compound  case  method  remark  core-level Hf 4f7/2 binding-energy shift (relative to Hf bonded to 2 Cl and 10 C in gaseous HfCp2Cl2) [eV]
OH-terminated m-HfO<sub>2</sub>(-111) (terminal OH: 2.3 nm⁻², bridging OH: 2.3 nm⁻²)  Hf atom (in C10H10ClHf; bonded to 10 C and Cl, and to O of the surface) of the adsorbed product of the step O-H* + HfCp2Cl2 → O-Hf(C5H5)2Cl* + HCl, coverage 0.76 per nm²  HSE06 ΔSCF on r²SCAN+rVV10 geometries  not checked against measurements; the product may have lower forms; less sure for a transition metal in a compound  -0.75